Mn₈FeCoGa₂ [P1̄, no. 2]; r²SCAN (remark: doubtful: it includes the strain energy of another functional's geometry); energy relative to the composition-weighted average of Mn₄FeGa and Mn₄CoGa in their C2/m forms -0.659 meV per atom